Simulation summary

Within rev-vdW-DF2, an ordered monolayer of the carboxylic acid C7HF5O2 (R-COOH → RCOO* + ½ H2, R = pentafluorophenyl) on bare Ru(0001) (3.17 molecules per nm², 2 per cell) is found to have an average number of molecule–surface bonds of 2 per molecule and a mean d(O_mol–Ru_surf) of 2.09 Å.